Calculated properties

aqueous [Zn(C10H8N2)(H2O)4]²⁺, octahedral, singlet, ligand bound by 2 ring N; ligand, in any protonation state: 2,2′-bipyridine / ωB97M-V/SMD//B3LYP-D4 with no outer waters / Wiberg index of the bond between zinc and the ligand's endocyclic nitrogen: 0.14 / lowest Zn–OH2 Wiberg bond index: 0.09 / highest WBI among the Zn–H2O bonds: 0.11